Calculated properties

compound & space group & case & theory & result \\
\hline
AuPdSn8 & C222, orthorhombic & -1.5% biaxial strain in the (001) plane & DFT-PBEsol & longest distance from Sn to its first shell of neighbours 3.020 Å; strain normal to the (001) plane 1.319 % \\
Au3Cu3Sn2 & Amm2 & -1.5% uniaxial strain along [010] & DFT (r2SCAN) & longest distance from Sn to its first shell of neighbours 3.274 Å; mean transverse strain 0.627 % \\
S4SnTi & Imma, orthorhombic & - & DFT-PBEsol & longest distance from Sn to its first shell of neighbours 2.605 Å \\
orthorhombic dicalcium stannide & - & - & DFT-PBE & longest distance from Sn to its first shell of neighbours 3.696 Å \\